| Compound | Symmetry | Case | Theory | Remark | Specific surface energy [J m-2] |
|---|---|---|---|---|---|
| BiZnAlSe4 (110) surface | P4/nnc | - | r²SCAN+rVV10 | - | 0.33 |
| LiZrSe2 (001) surface | I4_1/amd | - | r2SCAN | - | 0.37 |
| DyGaSn (111) surface | Cmcm | - | r2SCAN | - | 0.85 |
| Nb2Ni (113) surface | Fmmm | no spin | r2SCAN | - | 2.34 |
| ScMgRuSb (210) surface | F-43m | - | r2SCAN | - | 0.85 |
| Sc3SnB | Pm-3m | (100) surface | r2SCAN | - | 1.42 |
| Cu3TaTe4 | P-43m | (111) surface | r2SCAN | may be polar | 0.60 |
| Li2InAl | F-43m | (110) surface | r2SCAN | - | 0.69 |